1. aluminium nitride, vacancy-Zr pair (VAl–ZrAl), charge -1, spin 1/2, about C1 symmetry, nucleus: Al with 4 N at 1.87 to 1.89 Å, 1.87 Å from the atom with the most spin: HSE06 hybrid DFT (remark: the sign means little, as η is near 1) ²⁷Al quadrupolar coupling constant -3.24 MHz, asymmetry parameter η 0.95
2. alpha-Al2O3 (R-3c), La on Al's site next to a vacancy of O, charge +1, spin 1/2, about C1 symmetry, nucleus: Al with 5 O at 1.78 to 2.00 Å, 2.94 Å from the atom with the most spin: PBEsol on HSE06 geometries (remark: the sign means little, as η is near 1) ²⁷Al quadrupolar coupling constant 3.87 MHz